formula	symmetry	case	functional	remark	result
hydroxylated anatase TiO2(001), with 4.7 terminal OH per nm²	-	surface Ti atom (bonded to 5 O, and to N of the adsorbate; 1.5 Å below the adsorbate-free surface's top heavy atom) beside intact adsorbed pyridine, coverage 0.78 per nm²	r²SCAN ΔSCF on r²SCAN+rVV10 geometries	the real surface's full reconstruction is left out; less sure for a transition metal in a compound	core-level Ti 2p3/2 binding-energy shift (relative to the substrate's own line) -0.08 eV; initial-state part of the Ti 2p3/2 shift (relative to the substrate's own line) -0.19 eV; final-state (screening) part of the Ti 2p3/2 shift (relative to the substrate's own line) 0.11 eV
the gas-phase protolysis WBr5 + HN(CH3)2 → W(N(CH3)2)Br4 + HBr	-	-	r²SCAN-D4//ωB97X-D3(BJ)	the same calculation in ωB97M-V missed its lab check on transition metals' reaction enthalpies; strong spin-orbit coupling is left out	reaction enthalpy at 298 K -27.5 kJ/mol
clean GaN(10-10)	-	band of the Ga-N stretch of N bonded to three Ga and Hf (mixed with the symmetric Hf-N stretch of N bonded to three Ga and Hf; the higher in wavenumber of 2 such; one mode per cell) at the reacting site after the step HfCl4 → HfCl3* + Cl*, 1.0 nm² supercell	DFT (PBEsol)	not checked against measurements; the product may have lower forms; rough, from few k-points	infrared intensity (per cell, summed over both in-plane directions) 29 km/mol
a-In-Zn-O (cation ratio In:Zn = 1:3)	-	Zn atom (with a share of the trapped electrons; neighbours O at 1.95 and 1.96 Å; nearest metal In at 2.72 Å; 1.53 Å from the defect) at an O vacancy with one H 3.5 Å away (charge -1; as H on metal; the missing O was bonded to 1 In and 3 Zn; the metals nearest to the vacant site are Zn at 1.5 Å, Zn at 2.0 Å, Zn at 2.1 Å, In at 2.1 Å and In at 3.5 Å)	DFT (r2SCAN)	such values missed their lab check; a learned potential made the glass; it may ionize in a larger cell; metals trap two of the electrons, and in HSE06 such forms are almost never as stable as charge +1	quadrupole coupling C_Q of ⁶⁷Zn 41.2 MHz; field-gradient asymmetry η 0.21
α-cristobalite SiO2(101) surface with 4.9 single silanol groups/nm²	-	reaction O-H* + BH3 → O-BH2* + H2 (first ligand exchange), 1.63 nm² surface cell	HSE06-D3(BJ)//r²SCAN+rVV10 with a CCSD(T) cluster correction	not checked against measurements	adsorption energy before reaction (negative if bound) -0.82 eV; reaction energy (from the separated reactants to the separated products) -1.32 eV; reaction energy (from the separated reactants to the adsorbed products, before desorption) -1.40 eV; desorption energy of the gaseous product 0.08 eV
monoclinic ZrO2	P21/c	Y on Zr's site, net spin 2 μB at charge +1 and 1 μB at charge 0, in a metastable form at charge +1	HISS	the same atoms are lower as another defect; from an extrapolated curve; such values missed their lab check	relaxation energy (charge +1, from the geometry of charge 0) 1.27 eV; Huang Rhys factor (charge +1, from the geometry of charge 0) 32
gaseous Ir(hfac)(CO)	-	name: carbonyl(hexafluoroacetylacetonato)iridium	G0W0@ωB97X-D3(BJ)//ωB97X-D3(BJ)	not checked against measurements	binding energy of occupied level 19 (counted from the highest, with levels of like energy grouped) 17.3 eV; binding energy of occupied level 20 (counted from the highest, with levels of like energy grouped) 18.2 eV; binding energy of occupied level 21 (counted from the highest, with levels of like energy grouped) 18.9 eV; binding energy of occupied level 22 (counted from the highest, with levels of like energy grouped) 19.0 eV; binding energy of occupied level 23 (counted from the highest, with levels of like energy grouped) 19.7 eV; binding energy of occupied level 24 (counted from the highest, with levels of like energy grouped) 20.7 eV
gas-phase ligand-exchange reaction HfF4 + GeH4 → HfHF3 + GeH3F	-	-	collision-limit rate theory on CCSD(T)//ωB97X-D3(BJ)	not checked against measurements; no saddle was found, and the real rate may be far lower	log10 of an upper bound on the rate constant in cm³ molecule⁻¹ s⁻¹ (100 °C, high-pressure limit) -31.4; log10 of an upper bound on the rate constant in cm³ molecule⁻¹ s⁻¹ (200 °C, high-pressure limit) -26.5; log10 of an upper bound on the rate constant in cm³ molecule⁻¹ s⁻¹ (300 °C, high-pressure limit) -23.2; log10 of an upper bound on the rate constant in cm³ molecule⁻¹ s⁻¹ (400 °C, high-pressure limit) -21.0
bare (111)-oriented iridium surface	-	ordered monolayer of the amine C18H39N (R-NH2 → RNH2*, R = octadecyl)	BEEF-vdW on rev-vdW-DF2 geometries	this kind of calculation missed its lab check	packing density with the lowest energy per molecule (out of 3.93, 4.49 and 5.24) 3.93 molecules/nm²
cyclo[CH(SiCl3)CHCHCHCH] adsorbed on Si-terminated Mo5Si3(110)	-	-	detailed balance with unit sticking on rev-vdW-DF2	this method missed its lab check on binding energies	log10 of the desorption rate constant in s⁻¹ (200 °C) 2.0; log10 of the desorption rate constant in s⁻¹ (300 °C) 5.0; log10 of the desorption rate constant in s⁻¹ (400 °C) 7.1
amorphous multicomponent oxide with In, Ga and Zn cations in a mole ratio of 1:1:2	-	Ga atom (bonded to 4 O; 2.96 Å from the defect) at an O vacancy with one H 2.4 Å away (charge -1; as H on metal; the missing O was bonded to 1 In, 1 Ga and 2 Zn; the metals nearest to the vacant site are Zn at 1.5 Å, Zn at 1.6 Å, In at 2.0 Å, Ga at 3.0 Å and Ga at 3.6 Å)	DFT (r2SCAN)	not checked against measurements; a learned potential made the glass; it may ionize in a larger cell; metals trap two of the electrons, and in HSE06 such forms are almost never as stable as charge +1; includes a lasting rearrangement of the glass; without the cell's charged background, about 0.2 eV higher per unit of positive charge; with the core hole its sign may differ	initial-state Ga 1s binding-energy shift (relative to its element's mean in the defect-free film) 0.05 eV; initial-state Ga 1s binding-energy shift (relative to the same atom without the defect) 0.47 eV
solid Zn(C12H28NP2Te2)2 (C12H28NP2Te2 has SMILES CC(C)P(=[Te])(N=P([Te-])(C(C)C)C(C)C)C(C)C)	-	molecular crystal, space group P21/c, 4 formula units per primitive cell	r²SCAN-D4//rev-vdW-DF2	the same calculation in rev-vdW-DF2 missed its lab check on differences between like compounds	static sublimation energy (no vibrations) 197.5 kJ/mol; sublimation enthalpy at 298 K (estimated as the static energy minus 2RT) 192.6 kJ/mol; D4 dispersion part of the static sublimation energy 138.1 kJ/mol